DFT results

H_i in a-In-Si-Zn-O (In:Si:Zn = 3:1:2), 145-atom cell, configuration 4, Fermi energy at the conduction band edge, ½H₂ reference by HSE06 (relaxed in HSE06) (remark: a learned potential made the glass; the activation energy is too high, to judge by measurements on In-Ga-Zn oxides) → lowest formation energy plus long-range migration barrier (charge +1) 0.28 eV